Computed values

At the r2SCAN+rVV10 level, 6-atom Pd cluster on α-SiO2(101) (cristobalite) with a surface F density of 4.9 nm⁻² (lowest total energy among the structures sampled, no cluster-surface reaction) (remark: this method missed its lab check; includes a change of depth between the clusters) shows an E_frag (4 + 2 atoms, fragments adsorbed) of 2.97 eV. At the PBE0-D3(BJ)//ωB97X-D3(BJ) level, the reactant complex of the gas-phase ligand exchange PtCl2(CO)2 + In(CH3)3 → Pt(CH3)Cl(CO)2 + In(CH3)2Cl (singlet) (remark: not checked against measurements) shows a ΔH(298 K) relative to separated reactants of -31.4 kJ mol⁻¹. At the RPBE//rev-vdW-DF2 level, Ni(EtCp)2 adsorbed on Ni/Si-terminated NiSi(111) precovered with 3.9 I per nm² (1.54 nm² cell) (remark: the same calculation in rev-vdW-DF2 missed its lab check on clean surfaces) shows an adsorption energy E_ads (negative = bound) of 0.37 eV and a ΔE_ads relative to the clean surface (positive = weaker adsorption) of 0.96 eV. According to RPBE//rev-vdW-DF2, atomic boron adsorbed on rhodium (211) with boron preadsorbed at 11.2 atoms/nm² (in-plane cell area 1.78 nm²) (remark: the same calculation in rev-vdW-DF2 missed its lab check on clean surfaces; the clean surface's cell may differ in width) has a ΔE_ads relative to the clean surface (positive = weaker adsorption) of 0.77 eV. According to LAK ΔSCF on r2SCAN geometries, an In atom (with a share of the trapped electrons; neighbours O at 2.21, 2.25, 2.25 and 2.35 Å; nearest metal In at 2.86 Å; 1.75 Å from the defect) at an O vacancy (charge 0; the missing O was bonded to 2 In and 1 Zn; nearest metals In at 1.8 Å, Zn at 2.0 Å, In at 2.1 Å, In at 3.5 Å and Ga at 3.5 Å) in amorphous In-Ga-Zn oxide (In:Ga:Zn = 4:2:3) (remark: not checked against measurements; a learned potential made the glass) has a core-electron binding energy shift ΔCEBE of In 3d from the In mean in the defect-free film of -0.16 eV. At the HSE06 on r2SCAN geometries level, an O atom (bonded to 3 In and 1 Zn; 3.87 Å from the defect) at an O vacancy (charge +2; the missing O was bonded to 4 In; nearest metals In at 1.8 Å, In at 2.4 Å, In at 2.9 Å, In at 3.0 Å and Zn at 3.2 Å) in amorphous In-Zn-O with In:Zn = 5:1 (remark: such values missed their lab check; a learned potential made the glass) shows a ¹⁷O QCC (C_Q) of 2.03 MHz. According to r2SCAN molecular dynamics, the recoil ejection of H from the surface of initially bare β-Si3N4(10-10), then modified (added HF: 0.8 per nm²) (kick along the outward normal to the H atom, which has 1 H-N bond to the surface and lies 1.33 Å below the highest atom, 1.32 nm² cell at 0 K, one trajectory after a recoil of 4.832 eV) has a displacement of H along the outward surface normal after 1.9 fs of 0.53 angstrom, a displacement of H along the outward surface normal after 4.7 fs of 1.01 angstrom, a displacement of H along the outward surface normal after 12.92 fs of 1.53 angstrom and a displacement of H along the outward surface normal after 22.79 fs of 2.03 angstrom. At the B3LYP-D4/C-PCM level, the fifth transition state in the aqueous cleavage of the Ge-O bond of GeF3-OSi(OH)3 (a cluster model of a silicate of Ge) by water (3 further explicit waters, in pure water, associative path; at this point: Ge-O breaks and H transfer) shows a Ge(central)–O(leaving) bond length of 2.761 angstrom and an imag. freq. (abs. value) of 37 1/cm. At the rev-vdW-DF2 level, CH3CH(CH3)OH(ads) → CH3CH(CH2)OH(ads) + H(ads) on acetylacetonate-covered Ir(111) (3.1 ligands/nm²) (1.61 nm² cell, acac: acetylacetonate) (remark: this method missed its lab check on clean surfaces' barriers; the layer has a lower arrangement that the search missed; the layer rearranges into a higher form than its reference, and a lower one may exist; the search may have missed a lower arrangement of the layer; it binds differently on the clean surface; the clean surface's cell may differ in width) shows a ΔETS relative to the clean surface (gas-phase reference for both) of 1.05 eV. At the r²SCAN level, an In atom (neighbours O at 2.10, 2.10, 2.12, 2.12 and 2.13 Å; nearest metal Ga at 3.23 Å; 4.43 Å from the defect) at an O vacancy holding one H (charge 0; as H on metal; the missing O was bonded to 3 Ga and 1 Zn; nearest metals Ga at 1.7 Å, Ga at 1.9 Å, Ga at 2.5 Å, Zn at 2.7 Å and Ga at 3.6 Å) in amorphous In-Ga-Zn oxide (In:Ga:Zn = 1:4:1) (remark: not checked against measurements; a learned potential made the glass; it may ionize in a larger cell; this method's Ga and In couplings were 30 to 70% too small in two measured radicals; the isotropic part lacks core polarization; this form is never the stable one in HSE06) shows a Fermi contact term for ¹¹⁵In of 78.7 MHz, a principal value of A(¹¹⁵In) with the smallest magnitude of 78.1 MHz, a ¹¹⁵In hyperfine coupling tensor principal component (intermediate in magnitude) of 78.3 MHz and a largest-magnitude eigenvalue of the In-115 hyperfine matrix of 79.7 MHz. At the HSE06 on r2SCAN geometries level, an O atom (bonded to 3 In and 1 Zn; 3.42 Å from the defect) at an O vacancy (charge +2; the missing O was bonded to 2 In and 2 Zn; nearest metals Zn at 2.2 Å, In at 2.5 Å, Zn at 2.6 Å, In at 2.7 Å and Zn at 3.6 Å) in amorphous In-Ga-Zn oxide (In:Ga:Zn = 3:1:1) (remark: such values missed their lab check; a learned potential made the glass) shows a ¹⁷O QCC (C_Q) of 2.44 MHz. According to DD-r2SCAN, the F–S complex (F_{i}–S_{Si}) in silicon (M_tot = 0 μ_B at q = +1, M_tot = 1 μ_B at q = 0) (remark: it has rearranged away from the named sites; such values missed their lab check) has a PL FWHM (0 K, electron capture, initial charge +1) of 0.05 eV and an emission bandwidth at 0 K for hole capture by a center of charge 0 of 0.06 eV. According to r2SCAN with HSE06 band edges, Ca on Ga's site in zinc-blende GaP in F-43m (with the pure elements as reservoirs) (remark: not checked against measurements) has a formation energy with the Fermi level at midgap of 0.63 eV and an energetically most favorable charge state, Fermi level halfway between VBM and CBM of -1 e. At the r²SCAN level, Zn2SnO4 (P4122) with 25% Ta substitution for Sn (3.1×10²¹ cm⁻³) (neutral dopants in a periodic supercell, undoped r2SCAN lattice parameters, without SOC) (remark: the same calculation in HSE06 missed its lab check) shows a Burstein–Moss shift of the undoped host at the same electron concentration in the rigid-band approximation of 1.912 eV, a m*e,opt of the undoped host in the RBA at matched carrier density of 0.591 mₑ and an unscreened Drude plasma frequency of the pure host with equivalent rigid-band electron doping of 2.68 eV. At the r2SCAN+rVV10 level, the band of the wag of H bonded to B and Ru (the lower in wavenumber of 2 such; one mode per cell) at the reacting site after the step BH3 → BH2* + H* on uncovered (0001) face of ruthenium (in-plane cell area of 1.0 nm²) (remark: such values missed their lab check in r2SCAN+rVV10; the product may have lower forms) shows a harmonic frequency ω of 522 1/cm and a harmonic frequency of the deuterated isotopologue (D replacing H) of 365 1/cm. At the DD-r2SCAN level, the Y–F complex (Y_{Hf}–F_{O}) in monoclinic hafnia in P2_1/c (ground-state configuration in each charge state) (remark: not checked against measurements) shows a V_rel (q = 0) of 6.7 Å^3, a dE_f/dε for biaxial strain in the (001) plane, tension positive, q = 0 of -116 meV/% and a formation energy change per unit tensile strain under [100] uniaxial stress, defect charge 0 of -47 meV/%. At the r²SCAN level, the vacancy–Fe complex (Vac_{B}–Fe_{B}) in boron nitride in F-43m (at the global minimum of its migration energy profile) (remark: not checked against measurements) shows a trace of the relaxation volume tensor for q = -3, EF at the VBM of 10.3 Å^3 and a relaxation volume at charge -3, Fermi level at the bottom of the conduction band of 8.7 Å^3. According to optB88-vdW//rev-vdW-DF2, SiH2Cl adsorbed on Si-terminated NbSi2(10-12) precovered with 16.3 F per nm² (in-plane cell area 1.53 nm²) (remark: the same calculation in rev-vdW-DF2 missed its lab check on clean surfaces; the surface itself rearranges; the layer rearranges into a higher form than its reference, and a lower one may exist; the layer has a lower arrangement that the search missed; may include a further rebuilding of the surface) has a ΔEf (vs. SiH4(g), HCl(g), H2(g)) of -0.30 eV and a ΔE_ads relative to the clean surface (positive = weaker adsorption) of 1.30 eV. At the rev-vdW-DF2 level, the reaction Si3H8* → SiH3SiH2SiH2* + H* on Ru/Si-terminated CsCl-type RuSi(110) precovered with 3.1 PF3 per nm² (0.97 nm² cell) shows a d(Si–H) at the transition state for the bond being cleaved of 1.78 angstrom, an abs(ν_imag) at the TS, rigid slab of 57 1/cm, a net Bader charge on the adsorbate in the activated complex of 0.37 e and a zero-point energy contribution to the forward activation barrier of -0.10 eV. At the RPBE//rev-vdW-DF2 level, the dissociation of adsorbed MoF6 into adsorbed MoF5 and F on I-covered, Si-terminated tetragonal MoSi2(112) (4.8 I nm⁻²) (in-plane cell area 1.24 nm²) (remark: the surface itself rearranges; the layer rearranges into a higher form than its reference, and a lower one may exist; any barrier to entering the layer is left out) shows a transition-state energy relative to the gas-phase reactant of 0.65 eV. According to PBE0-D3(BJ)//ωB97X-D3(BJ), the C6H6⁺ + Fe(C4H6) + 2e⁻ fragmentation channel of gas-phase Fe(C6H6)(C4H6) under electron impact (ligand: butadiene) (remark: not checked against measurements; the double hybrid and the other functionals disagree) has a thermochemical threshold Eth(0 K) of 10.47 eV. According to B3LYP-D4/C-PCM, the second intermediate in the aqueous cleavage of the Si-N bond of SiF3-N(SiH3)2 (a cluster model of silicon nitride) by water (1 further explicit water, in pure water, associative path; at this point: adduct) has a Si(central)–N(leaving) bond length of 2.025 angstrom, an internuclear separation R(Si–O) of the new bond of 1.629 angstrom and an angle between the newly bound group and the leaving group at the reaction center of 86 deg. At the HSE06 level, substitutional Mg on an Al site near the amorphous Al2O3/amorphous InGaZnO4 interface (within a-Al2O3, 0.5 Å beyond interface 2, first shell of 4 O) (remark: one site in one model; involves a charge at which the stack's own anions bond to each other; this method missed its lab check; includes rebonding) shows a mass-weighted structural difference between the equilibrium geometries in charge states +1 and -1 of 16.9 amu^½ Å. According to r2SCAN+rVV10 on r2SCAN geometries, an extra Sc atom in organosilicate glass (SiCOH) with one methyl group to each Si (charge +1, Fermi level at mid-gap, mean over cells' lowest sites) (remark: not checked against measurements; the glass is a bond-switching model) has an E_sol vs. bulk Sc of -0.42 eV and a solution energy with a gas-phase Sc atom as reference of -4.62 eV. According to r2SCAN+rVV10, a single Na adatom on uncoated TaC(100) has a closest C separation at the energetically most favourable adsorption site of 2.46 angstrom, a had at the global-minimum site (zero at the clean surface's outermost atom) of 2.49 angstrom, a Bader charge q in the most favorable site of 0.75 e and a size of the adatom's Hirshfeld spin moment at its lowest-energy binding site of 0.00 μB. According to PBEsol on r2SCAN geometries, Co impurity in titanium monosilicide in Pnma (rich limits from the elemental reference phases or the onset of spontaneous vacancy formation, neglecting secondary compound phases) (remark: the same calculation in r2SCAN missed its lab check) has an equilibrium activation energy for diffusion by the Ti vacancy mechanism, relative to its most stable site (Ti-rich limit) of 9.01 eV, a Q (V_Si mechanism, equilibrium, Ti-rich, from the most stable site) of 3.77 eV, a Q (V_Ti mechanism, equilibrium, Si-rich, from the most stable site) of 4.55 eV and an equilibrium activation energy for diffusion by the Si vacancy mechanism, relative to its most stable site (Si-rich limit) of 6.14 eV. According to detailed balance with unit sticking on r2SCAN+rVV10//rev-vdW-DF2, Al(Me-amd)(CH3)2 adsorbed on Al/Rh-terminated RhAl(110) (Me-amd: N,N'-dimethylacetamidinate) (remark: the same calculation in rev-vdW-DF2 missed its lab check on binding energies) has a log10 k_des (s⁻¹) at 200 °C of 1.5. According to rev-vdW-DF2, substitutional Pd on the Ta site 3.7 Å below the N-terminated ε-TaN(10-11) surface (remark: this method missed its lab check on pure metals; metastable, as a structure with a displaced host atom lies over 1 eV lower) has an E_sub (Pd replacing Ta, solid Pd and Ta as references) of 5.24 eV. At the TASK on r2SCAN geometries level, Pb-substituted 3C-SiC (F-43m) at a doping level of 3.0×10²¹ atoms/cm³ (6.25% of Si lattice positions) (neutral dopants in a periodic supercell, undoped r2SCAN lattice parameters, without SOC) (remark: not checked against measurements) shows a CB group velocity divided by that of the pristine host, corrected for supercell folding and taken at the level one electron per impurity atom would reach of 0.96, a spectral weight of the unfolded conduction band at the hypothetical EF for n = N_dopant of 94 %, a site-projected CB weight on Pb (at the filling level for 1 electron/dopant) of 6.4 % and a percentage contribution of the replaced atom to the undoped conduction band, at the level it would fill to if each dopant gave one electron of 4.7 %. According to HSE06, oxygen vacancy with incorporated nitrogen near the interface of amorphous SiO2 on amorphous InGaZnO4, model 2 (d_int = 1.2 Å (in a-InGaZnO4, from interface #1)) (remark: one site in one model; the glass itself may hold the carrier; the defect moves or rebonds away from this site; an unsure charge correction; its depth differs with its charge; this method missed its lab check) has a Fermi level above the amorphous InGaZnO4 VBM at which charge states +4 and +1 have equal formation energy of 1.90 eV and a Fermi level above the amorphous InGaZnO4 VBM at which charge states +4 and 0 have equal formation energy of 1.94 eV. At the r²SCAN level, Ni at an interstitial site in diamond (carbon) (charge state +1, 1 unpaired electron) (remark: rough, as its electronic state depends on the k-points) shows a dNN(Ni–C) of 1.66 angstrom, a nickel–carbon separation for the 2nd to 3rd closest neighbouring carbon atoms of 1.76 angstrom, a d(Ni–C) for the 4th–5th nearest C atoms of 1.82 angstrom, a d(Ni–C) for the 6th–7th nearest C atoms of 1.88 angstrom and a d(Ni–C) for the 8th–9th nearest C atoms of 1.99 angstrom. According to r2SCAN+rVV10 on r2SCAN geometries, one impact of a neutral 50 eV Ar atom on rearranged form of amorphous Al2O3 with F (incident along the normal, on a line that passes 0.41 Å from Al 1.6 Å below the top and 1.94 Å from O 0.8 Å below the top, slab at 0 K, at the moment of the greatest force on the projectile) (remark: not checked against measurements; one trajectory, not a mean; a learned potential made the glass) has a potential energy referenced to the undisturbed surface and a distant projectile of 25.26 eV.